Computed values

DFT-LDA predicts that the MgBa2SO6(110) surface (Fm-3m) (d_slab = 11.0 Å) has a valence band maximum below the vacuum level of 5.3 eV.
DFT-LDA predicts that the (001) surface of MgHgO2 (C2/c) (10.7 Å film) has a valence band maximum below the vacuum level of 6.1 eV.
BEEF-vdW gives the (11-20) surface of Ba2AuN (R3m) (6.0 Å film) a valence band maximum below the vacuum level of 2.8 eV.
BLYP predicts that the Sn4OF6(001) surface (P212121) (d_slab = 8.0 Å) has a valence band maximum below the vacuum level of 5.7 eV.
DFT (PBEsol) predicts that a 2D sheet of bismuth telluride chloride (P63mc) (1L) (remark: doubtful) has a valence band maximum below the vacuum level of 5.9 eV.
MS1 gives the Pb2NaRbAs2(11-20) surface (P3m1) (d_slab = 6.4 Å) a valence band maximum below the vacuum level of 3.5 eV.
HLE17 gives the MoCaBa2O6(010) surface (C2/m) (d_slab = 5.9 Å) a valence band maximum below the vacuum level of 6.1 eV.
DFT-LDA predicts that a 2D sheet of BiSb5Se6Te3 (Cm) (1L) has a valence band maximum below the vacuum level of 5.6 eV.
BEEF-vdW predicts that the Ga4InAsSb4(11-20) surface (R3m) (d_slab = 8.6 Å) has a valence band maximum below the vacuum level of 4.9 eV.
sX-LDA predicts that a 2D sheet of Zr2Hf3S4Se6 (Cm) (2-layer stack) (remark: doubtful) has a valence band maximum below the vacuum level of 6.4 eV.
DFT-LDA predicts that the HfTeH2(11-20) surface (R3m) (d_slab = 10.6 Å) has a valence band maximum below the vacuum level of 5.0 eV.
rVV10 predicts that a 2D sheet of cobalt trichloride (C2/m) (3-layer stack) has a valence band maximum below the vacuum level of 6.7 eV.
DFT (PBEsol) predicts that the ZrSnS3(010) surface (Pnma) (d_slab = 5.5 Å) has a valence band maximum below the vacuum level of 5.8 eV.
DFT-LDA predicts that the calcium metagermanate(001) surface (C2/c) (d_slab = 10.7 Å) has a valence band maximum below the vacuum level of 6.0 eV.
HSE06+D3 gives a 2D sheet of Pt2ZrSe5Te (Cm) (1L) (remark: doubtful) a valence band maximum below the vacuum level of 5.5 eV.
r²SCAN+D3(BJ) gives a 2D sheet of aluminium chloride (R-3) (2-layer stack) a valence band maximum below the vacuum level of 8.3 eV.